compound  space group  system  method  remark  result
low quartz (silicon(IV) oxide)  -  H–O defect pair (H$_\text{i}$–O$_\text{i}$), charge 0, spin 1/2, about C1 symmetry, nucleus: Si with 4 O at 1.59 to 1.63 Å, 3.14 Å from the atom with the most spin  DD-PBE0 on HSE06 geometries  the isotropic part lacks core polarization  ²⁹Si isotropic hyperfine coupling constant 1.94 MHz; anisotropic ²⁹Si hyperfine constant b (A∥ = a + 2b) 0.32 MHz
bare Ru(0001) surface  -  reaction Ru(chd)(CO)3 → Ru(chd)(CO)2* + CO* (Ru(chd)(CO)3 = tricarbonyl(1,3-cyclohexadiene)ruthenium) at a full inhibitor layer of butanal (bound by butanal → C4H7O* + ½ H2; 3.8 per nm²), 1.57 nm² cell, gas at 10 Pa  transition-state theory on r²SCAN+rVV10  not checked against measurements; a product has no bond to the surface, and might desorb; an unconfirmed saddle; with estimated vibrations  log10 of net reaction events per site per second at 150 °C, disregarding competing reactions -9.0; log10 of net reaction events per site per second at 250 °C, disregarding competing reactions -8.0; log10 of net reaction events per site per second at 350 °C, disregarding competing reactions -7.5
complex of one oxygen vacancy and 2 fluorine atoms near the a-HfO$_{2}$/a-InGa$_{3}$Zn$_{2}$O$_{8}$ interface  -  0.7 Å into the amorphous InGa3Zn2O8 from interface 1  HSE  one site in one model; not checked against measurements  binding energy against dissociation into 2 free F atoms (positive = bound), with charge 0 conserved 8.96 eV
F2 adsorbed on amorphous Al2O3 with 7.2 OH per nm²  -  coverage 0.90 per nm², reacted: split into 2 × F (on Al), 1 F-F bond opened  HSE06-D3//r²SCAN+rVV10  not checked against measurements; one small patch, and a learned potential made the glass; the surface is metastable, as it has a lower form; other products may be lower  energy of reactive adsorption from the gas phase, negative for exothermic adsorption -3.89 eV
gas-phase dissociative electron attachment e⁻ + BMe2(NH3) → BMe2⁻ + NH3  -  -  r²SCAN-D4//ωB97X-D3(BJ)  not checked against measurements  thermochemical onset at 0 K 1.00 eV
a free-standing (100) film of 6 cation layers cut from polar orthorhombic (Pca21) HfO2  -  polar axis c, bare  one-shot HSE06 on r²SCAN+rVV10 orbitals and geometries  not checked against measurements; the k-mesh can miss a band edge  electron affinity from the bulk CBM, averaged over both surfaces 2.55 eV
orthorhombic Al$_{3}$Zr$_{2}$  Fdd2  r2SCAN structure, axes c < a < b  r²SCAN + Boltzmann transport with a constant mean free path  this method missed its lab check; so anisotropic that a polycrystal's value can lie far from the mean  Hall carrier concentration n$_{H}$ at 295 K (from the magnitude of the mean R$_{H}$) 1.34 ×10²² cm⁻³; ratio of Hall mobility to mean free path (in nm) at 295 K 2.36 cm²/(V s)
amorphous Ga2O3  -  O atom (bonded to 3 Ga at 1.84 to 1.87 Å), defect-free, quenched sample 4  r²SCAN with semicore states  such values missed their lab check; a learned potential made the glass  ¹⁷O quadrupolar coupling constant C_Q 5.85 MHz